1. wolframite-type WMgO4, (001)-plane biaxial strain: +1%, cell clamped out of plane: mTASK electron effective mass 2.60 m_e